Computed values

When SnPtS4 in P-3m1 is calculated with SevenNet-0+D3(BJ) (machine-learned potential), the compression modulus is 54 GPa.

We ran HSEsol on AlRuAs in P4/nmm and found that its compression modulus is 163 GPa.

We ran PET-OMAD-S (machine-learned potential) on Cd7SeTe6 in R3m and found that its compression modulus is 41 GPa.

When La3ZrO in Pm-3m is calculated with SevenNet-l3i5 (machine-learned potential), the compression modulus is 62 GPa.

We ran PET-OMat-S (machine-learned potential) on NiPt2B3 in C2/m and found that its compression modulus is 182 GPa.

When BaSnSeO6 in P312 is calculated with DFT-PBEsol, the compression modulus is 98 GPa.

When Hf2In2N in R-3m is calculated with PET-MAD-S 1.6 (machine-learned potential), the compression modulus is 103 GPa.

When ZrRuIrAl in F-43m is calculated with PET-OMat-S (machine-learned potential), the compression modulus is 202 GPa.

We ran DFT-PBEsol on Ba6SnS8 in Fm-3m and found that its compression modulus is 43 GPa.

When Ca7MgSi4 in P-43m is calculated with DFT-PBEsol, the compression modulus is 40 GPa.

We ran DFT-PBEsol on AgAl5 in P-62m and found that its compression modulus is 84 GPa.

When ScSbO4 in Cmmm is calculated with PET-OMAD-S (machine-learned potential), the compression modulus is 177 GPa.

We ran DFT-HSE06 on MgTiNi2 in Fm-3m and found that its compression modulus is 138 GPa.

We ran r2SCAN+rVV10 on Mo2PtS6 in C2/m and found that its compression modulus is 53 GPa.

When LuInC3N6 in R3c is calculated with PET-MAD-S 1.6 (machine-learned potential), the compression modulus is 73 GPa.

We ran DFT-PBEsol on KNa2PO3S in Cm and found that its compression modulus is 36 GPa.

We ran optB86b-vdW on VMnAl2 in F-43m and found that its compression modulus is 172 GPa.

We ran DFT-HSE06 on CdRuPdIn in F-43m and found that its compression modulus is 152 GPa.

When Zr2AuC in R-3m is calculated with DFT-PBEsol, the compression modulus is 160 GPa.

We ran PET-MAD-S 1.6 (machine-learned potential) on V5Si in Cmmm and found that its compression modulus is 175 GPa.

We ran DFT-PBEsol on Mo4Ir3Pt in Fmm2 and found that its compression modulus is 332 GPa.

When BaRh2Sb2 in I4/mmm is calculated with SevenNet-l3i5 (machine-learned potential) (remark: doubtful: it relaxed to a cell whose proportions differ from the given one's by over 8%), the compression modulus is 59 GPa.

We ran PET-MAD-S 1.6 (machine-learned potential) on RhAsTe in Pca21 and found that its compression modulus is 122 GPa.

When CuHg2GaSe3S in P1 is calculated with PET-OMAD-S (machine-learned potential), the compression modulus is 60 GPa.

We ran SevenNet-0 (machine-learned potential) on Rb2YScSeS3 in Pm and found that its compression modulus is 42 GPa.

When TiNbAl2 in Pmn21 is calculated with DFT-HSE06, the compression modulus is 142 GPa.

We ran PET-OMat-S+D3(BJ) (machine-learned potential) on MgHg3Zn2S2Se4 in P1 and found that its compression modulus is 55 GPa.

We ran DFT (LDA) on ordered Cd0.5Zn0.5S0.25Se0.75 in P3m1 and found that its compression modulus is 66 GPa.

We ran DFT-PBEsol on Au2In2SnSb in R3m and found that its compression modulus is 76 GPa.

When MnFeCoSn in Pmmm is calculated with DFT-HSE06 (remark: doubtful: it relaxed to a cell whose proportions differ from the given one's by over 8%), the compression modulus is 96 GPa.

We ran AM05 on KAg3ZrSe4 in P-43m and found that its compression modulus is 32 GPa.

When Zr4NiCu in P4/mmm is calculated with EAM (force field), the compression modulus is 111 GPa.